{"formula": "trigonal Na2MnF4", "sg": "#147", "xc": "r²SCAN", "remark": "the magnetic order is undecided", "maximum magnetic moment on an individual atom [μ_B]": 4.21, "magnetization [T]": 0.21, "energy advantage of parallel spin alignment over the best alternative arrangement [meV per magnetic atom]": -22}
{"formula": "rhombohedral Sr4MnO5", "sg": "#160", "xc": "r2SCAN+U", "maximum magnetic moment on an individual atom [μ_B]": 4.37, "magnetization [T]": 0.00, "energy advantage of parallel spin alignment over the best alternative arrangement [meV per magnetic atom]": -53}
{"formula": "cubic Gd2NiPd3Sn2", "sg": "#224", "xc": "r²SCAN", "maximum magnetic moment on an individual atom [μ_B]": 7.06, "magnetization [T]": 0.00, "magnitude of the spin polarisation of the Fermi-level density of states [%]": 0.0, "energy advantage of parallel spin alignment over the best alternative arrangement [meV per magnetic atom]": -5}
{"formula": "orthorhombic LiMn2F6", "sg": "#65", "xc": "r2SCAN+U", "maximum magnetic moment on an individual atom [μ_B]": 4.02, "magnetization [T]": 1.01, "magnitude of the spin polarisation of the Fermi-level density of states [%]": 100, "energy advantage of parallel spin alignment over the best alternative arrangement [meV per magnetic atom]": 8}
{"formula": "V5IrBe2", "sg": "P-4m2", "xc": "r²SCAN", "maximum magnetic moment on an individual atom [μ_B]": 0.49, "magnetization [T]": 0.13, "magnitude of the spin polarisation of the Fermi-level density of states [%]": 13, "energy advantage of parallel spin alignment over the best alternative arrangement [meV per magnetic atom]": 12}
{"formula": "orthorhombic V4Ni2ZnB4", "sg": "#71", "xc": "r²SCAN", "maximum magnetic moment on an individual atom [μ_B]": 0.25, "magnetization [T]": 0.00, "magnitude of the spin polarisation of the Fermi-level density of states [%]": 0.0, "energy advantage of parallel spin alignment over the best alternative arrangement [meV per magnetic atom]": -0.6}
{"formula": "V2(PO4)3", "sg": "C2", "xc": "r2SCAN+U", "remark": "the magnetic order is undecided", "maximum magnetic moment on an individual atom [μ_B]": 0.78, "magnetization [T]": 0.05, "energy advantage of parallel spin alignment over the best alternative arrangement [meV per magnetic atom]": 1}
{"formula": "tetragonal FeCo3", "sg": "#123", "xc": "r²SCAN", "maximum magnetic moment on an individual atom [μ_B]": 2.99, "magnetization [T]": 2.23, "magnitude of the spin polarisation of the Fermi-level density of states [%]": 69}
{"formula": "tetragonal AgRhF6", "sg": "#132", "xc": "r2SCAN+rVV10", "remark": "the magnetic order is undecided", "maximum magnetic moment on an individual atom [μ_B]": 0.93, "magnetization [T]": 0.23, "magnitude of the spin polarisation of the Fermi-level density of states [%]": 100, "energy advantage of parallel spin alignment over the best alternative arrangement [meV per magnetic atom]": 0.9}
{"formula": "orthorhombic Cs2CoMn2Se4", "sg": "#21", "xc": "GGA-PBE", "maximum magnetic moment on an individual atom [μ_B]": 3.88, "magnetization [T]": 0.00}
{"formula": "B2 GdRh", "xc": "r²SCAN", "maximum magnetic moment on an individual atom [μ_B]": 7.08, "magnetization [T]": 1.98, "magnitude of the spin polarisation of the Fermi-level density of states [%]": 1, "energy advantage of parallel spin alignment over the best alternative arrangement [meV per magnetic atom]": 12.2, "experimental value": "GdRh (phase not stated): saturation moment per atom = 3.3 μB (4.2 K)"}
{"formula": "TlV5Se8", "sg": "Cm", "xc": "r²SCAN", "maximum magnetic moment on an individual atom [μ_B]": 1.89, "magnetization [T]": 0.39, "energy advantage of parallel spin alignment over the best alternative arrangement [meV per magnetic atom]": 3}
{"formula": "Ca2InCr3O8", "sg": "R-3m", "xc": "r2SCAN+U", "maximum magnetic moment on an individual atom [μ_B]": 2.50, "magnetization [T]": 0.00, "energy advantage of parallel spin alignment over the best alternative arrangement [meV per magnetic atom]": -2}
{"formula": "MnWO4", "sg": "P2/c", "xc": "HSE", "maximum magnetic moment on an individual atom [μ_B]": 4.20, "magnetization [T]": 0.00, "energy advantage of parallel spin alignment over the best alternative arrangement [meV per magnetic atom]": -9, "experimental value": "ordered moment = 4.42 μB (for Mn)"}
{"formula": "monoclinic PbCo(SeO3)2", "sg": "#4", "xc": "r2SCAN+U", "maximum magnetic moment on an individual atom [μ_B]": 2.61, "magnetization [T]": 0.00, "energy advantage of parallel spin alignment over the best alternative arrangement [meV per magnetic atom]": -9.7}
{"formula": "triclinic NiMn2VO6", "sg": "#1", "xc": "r2SCAN+U+rVV10", "remark": "the magnetic order is undecided", "maximum magnetic moment on an individual atom [μ_B]": 4.00, "magnetization [T]": 0.59, "energy advantage of parallel spin alignment over the best alternative arrangement [meV per magnetic atom]": -10}
{"formula": "monoclinic MoCl2", "sg": "#12", "xc": "r2SCAN+U+rVV10", "maximum magnetic moment on an individual atom [μ_B]": 2.82, "magnetization [T]": 0.59}
{"formula": "rhombohedral TiVCl6", "sg": "#148", "xc": "GGA-PBE", "maximum magnetic moment on an individual atom [μ_B]": 2.06, "magnetization [T]": 0.19, "magnitude of the spin polarisation of the Fermi-level density of states [%]": 100, "energy advantage of parallel spin alignment over the best alternative arrangement [meV per magnetic atom]": 38.5}
{"formula": "rhombohedral Co6Rh", "sg": "#148", "xc": "r²SCAN", "maximum magnetic moment on an individual atom [μ_B]": 2.02, "magnetization [T]": 1.79, "magnitude of the spin polarisation of the Fermi-level density of states [%]": 66, "energy advantage of parallel spin alignment over the best alternative arrangement [meV per magnetic atom]": 236}
{"formula": "Sr6Ni2O9", "sg": "I4/m", "xc": "r²SCAN", "maximum magnetic moment on an individual atom [μ_B]": 1.81, "magnetization [T]": 0.00, "energy advantage of parallel spin alignment over the best alternative arrangement [meV per magnetic atom]": -6}
{"formula": "tetragonal FeTiNbO6", "sg": "#102", "xc": "r2SCAN+U", "maximum magnetic moment on an individual atom [μ_B]": 4.01, "magnetization [T]": 0.00, "energy advantage of parallel spin alignment over the best alternative arrangement [meV per magnetic atom]": -7}
{"formula": "Ti2Sb", "sg": "I4/mmm", "xc": "r²SCAN", "maximum magnetic moment on an individual atom [μ_B]": 0.58, "magnetization [T]": 0.00, "magnitude of the spin polarisation of the Fermi-level density of states [%]": 0.0, "energy advantage of parallel spin alignment over the best alternative arrangement [meV per magnetic atom]": -14}
{"formula": "orthorhombic EuMnO3", "sg": "#62", "xc": "GGA-PBE", "maximum magnetic moment on an individual atom [μ_B]": 6.26, "magnetization [T]": 0.62, "magnitude of the spin polarisation of the Fermi-level density of states [%]": 75, "energy advantage of parallel spin alignment over the best alternative arrangement [meV per magnetic atom]": -23}
{"formula": "monoclinic KLuMn2Te4", "sg": "#8", "xc": "r²SCAN", "maximum magnetic moment on an individual atom [μ_B]": 4.41, "magnetization [T]": 0.00, "energy advantage of parallel spin alignment over the best alternative arrangement [meV per magnetic atom]": -70.4}